Computed values

a-InGaZnO4 (cooling rate 3 K/ps), In atom (with a share of the trapped electrons; neighbours O at 2.09, 2.09 and 2.15 Å; nearest metal Ga at 2.62 Å; 3.93 Å from the defect) at interstitial H (charge -1; as a hydroxyl; nearest metals Ga at 2.2 Å, In at 2.5 Å, Zn at 2.6 Å, Ga at 2.7 Å and Ga at 2.8 Å) / DFT (r2SCAN) (remark: not checked against measurements; a learned potential made the glass; it may ionize in a larger cell; metals trap two of the electrons, and in HSE06 such forms are almost never as stable as charge +1; includes a lasting rearrangement of the glass; without the cell's charged background, about 0.2 eV higher per unit of positive charge; with the core hole its sign may differ) / initial-state ΔBE(In 1s) vs. the In mean in the defect-free film -0.10 eV / initial-state ΔBE(In 1s) vs. the same atom without the defect -0.50 eV
bare W(110), reaction ethanedithiol → C2H5S2* + H* (ethanedithiol = 1,2-ethanedithiol), 1.13 nm² cell, gas at 10 Pa / transition-state theory on optB88-vdW//r2SCAN+rVV10 (remark: r2SCAN+rVV10 missed its lab check on sticking probabilities; an upper limit; no saddle was found) / base-10 logarithm of the reactive sticking coefficient, 250 °C 0.0